Computed values

compound; space group; system; theory; work function Φ [eV]
ScTaC; Pmmn; (001) surface; r²SCAN+rVV10; 2.90
Ti3Si2; #127; (111) facet; r2SCAN meta-GGA; 4.24